Computed values

Task: estimate the r2SCAN+U result for Ba2FeCrO5 in Pmma.
Answer: magnetic moment 0.00 μB per atom

Q: What does DFT (r2SCAN) give for VWNi2 in P-1?
A: The magnetic moment is 0.00 μB per atom.